[ωB97M-V//r²SCAN+rVV10] α-cristobalite SiO₂(101) with 4.9 Q3 silanols (single Si-OH) per nm², reaction O-GaMe2* + NH3 → O-GaMe(NH2)* + CH4 (co-reactant's ligand exchange; following O-H* + GaMe3 → O-GaMe2* + CH4; the grafted Ga is bonded to one O and one OH of the surface), slab model with a 1.63 nm² lateral cell (remark: r2SCAN+rVV10 missed its lab check on barriers): energy barrier measured from the adsorbed state = 1.49 eV, transition state energy with respect to the isolated reactants = 0.52 eV, ΔE‡_rev (adsorbed products) = 0.94 eV
[ωB97M-V//r²SCAN+rVV10 with a CCSD(T) cluster correction] Si(100)-2×1 with both atoms of every dimer capped by a single H, reaction Si-H* + GaMe3 → Si-GaMe2* + CH4 (ligand exchange on a hydrogen-ended surface), slab model with a 1.18 nm² lateral cell (remark: not checked against measurements): energy barrier measured from the adsorbed state = 1.31 eV, transition state energy with respect to the isolated reactants = 0.82 eV, ΔE‡_rev (adsorbed products) = 1.93 eV, overall reaction barrier, maximum energy rise from any state to a subsequent state, including product desorption = 1.31 eV